Calculated properties

A Cr-on-Sn substitution in rutile O2Sn (charge 0, spin 1, about D2h symmetry, nucleus: Sn with 6 O at 2.05 to 2.11 Å, 3.68 Å from the atom with the most spin, mean of 4 alike) was studied in DD-PBE0 on HSE06 geometries (remark: the isotropic part lacks core polarization), where its isotropic ¹¹⁹Sn hyperfine coupling constant A_iso equals -29.3 MHz and its A_dip(¹¹⁹Sn) (A∥ = A_iso + 2A_dip) equals -1.94 MHz.